Calculations on brittle cleavage along a (111) sheet of Cr solutes occupying Rh lattice sites in Rh in Fm-3m, #225 (Cr coverage 4.0 atoms nm⁻² or 1 per 4 primitive 1×1 cells, no net cell charge, cleavage through a 2.19 Å interlayer gap) with DFT (r2SCAN) (remark: r2SCAN probably overstates the clean faces' magnetism) yield a traction (at a rigid opening of 0.25 Å) of 28.7 GPa, a traction (at a rigid opening of 0.45 Å) of 34.1 GPa, a traction (at a rigid opening of 0.65 Å) of 32.5 GPa, a traction (at a rigid opening of 0.9 Å) of 27.0 GPa, a traction (at a rigid opening of 1.4 Å) of 15.4 GPa and a traction (at a rigid opening of 2.2 Å) of 5.14 GPa.